Simulation summary

Calculations on W$_2$TiMoS$_8$ (#156) (+0.8% biaxial strain in the (0001) plane) with r²SCAN+rVV10 yield a theoretical energy band gap of 0.00 eV. With hybrid DFT (HSE06), we obtain for Ca$_6$SnSiNF (#216) a theoretical energy band gap of 0.65 eV.